Simulation summary

When MgAsPN₄ (Cc) is calculated with r²SCAN, the mean Mg-site bond distance (CN = 7) is 2.425 Å.